DFT results

| Compound | Space group | Case | Method | Remark | Result | experiment |
|---|---|---|---|---|---|---|
| silver lead oxide (Ag5Pb2O6) | P-31m | V_Pb[0], periodic cell with 26 atoms | LDA | doubtful | density of states N(E) averaged over approximately E_F ± 0.4 eV 0.426 states/eV per atom | - |
| tungsten ruthenium oxide (WRuO4) | Cmmm | (010) face, 10.3 Å slab | PBEsol | - | average nearest-neighbor distance 1.942 angstrom; extent of the slab's atomic coordinates along the surface normal 9.552 angstrom; shortest nearest-neighbor distance 1.923 angstrom | - |
| Ru-Pb compound RuPb2 | P42/mnm | (100) face, 16.8 Å slab | PW91 | - | vacuum work function 3.9 eV | - |
| NaAlGe | P4/nmm | (100) surface, 4.2 Å film | PBEsol | doubtful: the gap is so narrow that the bands may be crossed or inverted | calculated direct band gap 0.108 eV | - |
| fcc Ni | - | O_i[0], 27-atom simulation cell, with respect to the elemental phases | PBE | - | defect formation enthalpy ΔH_f 0.9 eV | - |
| tantalum nitride (TaN) | - | (10-10) slab, thickness ≈ 8 Å | PBE | - | vacuum work function 4.3 eV | - |
| Cs2ZnS2O6 | R-3m | - | PBE | doubtful: it relaxed to a cell whose proportions differ from the given one's by over 8% | hole eff. mass (directional harmonic avg.) 6.143 m_0 | - |
| zirconium cobalt nickel silicide (Zr3Co2Ni2Si5) | Pmm2 | - | RPBE | doubtful: the average over energy may be far from the value at the Fermi level itself, and can even change the other way | density of states N(E) averaged over approximately E_F ± 0.4 eV 0.385 states/eV per atom | - |
| strontium tin phosphide (SrSnP) | P4/nmm | - | SevenNet-l3i5 (machine-learned potential) | - | cell volume per atom 29 Å^3/atom | - |
| GeSb2Te4 | - | neutral Te-on-Ge antisite in a sheet, 28-atom cell | r2SCAN | doubtful | IP 4.5 eV | - |
| tin silicide (SnSi2) | P3m1 | - | MACE-MPA-0 (machine-learned potential) | - | formation energy per atom 0.1 eV atom⁻¹ | - |
| magnesium zinc oxide (MgZn7O8) | Amm2 | V_Zn[0] (site 2 of 4), periodic cell with 32 atoms | r2SCAN | - | total spin moment m_s of the cell 2 Bohr magnetons; largest local spin magnetic moment μ_spin 0.376 Bohr magnetons | - |
| PtNiGeSi (100) | P21 | 14.6 Å slab | r2SCAN | - | vacuum work function 4.8 eV | - |
| 1T-TiSe2 | P-3m1 | V_Ti[0], periodic cell with 27 atoms | PBE+D3(BJ) | - | mean outward displacement of first-shell atoms from the defect site 0.002 angstrom; maximum host-atom displacement 0.042 angstrom | - |
| BaFe2PAs | I4mm | (100) surface, 3.8 Å film | r2SCAN | - | calculated electronic band gap 0.0 eV | - |
| Cd6SeS5 | P31m | - | PET-OMAD-S (machine-learned potential) | - | polycrystalline shear wave velocity 1.796 km s⁻¹; Debye temperature derived from elastic moduli 205.5 K | - |
| CrAu4 | I4/m | (110) surface, 13.8 Å film | PW91 | - | magnetization M 0.8 μB/atom | - |
| Y2SSe2 | P-6m2 | (11-20) surface, 6.6 Å film | HSE06@PBE | - | calculated direct band gap 1.364 eV | - |
| barium hafnium zirconium oxide (Ba2HfZrO6) | P4/mmm | K_Ba, 12.5% K doping | revPBE | doubtful: the moment doesn't fit the electron count, so bands are partly filled on this k-mesh | calculated maximum bandgap in the neighbourhood of the Fermi energy 3.421 eV; calculated electronic gap between occupied and empty levels 0.000 eV | - |
| CsBrF6 (11-20) | R-3 | 8.0 Å slab | PBE+D3 | - | IP 8.3 eV | - |
| Cu-Al compound CuAl4 | C2/m | (001) face, 17.8 Å slab | r2SCAN | - | density of states N(E) averaged over approximately E_F ± 0.2 eV 0.329 states/eV per atom | - |
| In2O2ClBr | Pmm2 | sheet, 1 layer | PBE+D3(BJ) | - | average nearest-neighbor distance 2.304 angstrom; out-of-plane distance between the outermost atoms 5.813 angstrom; cell parameter a 3.601 angstrom; unit-cell edge length b 4.088 angstrom | - |
| HfNbCN (11-20) | R3m | 8.0 Å slab | PBE | - | γ_surf 2.9 J/m^2 | - |
| hexagonal La2O3 (0001) | P-3m1 | 6.2 Å slab | PBE0@PBE | - | electron affinity χ 1.0 eV | La2O3 (P-3m1): electron affinity 1.9 eV |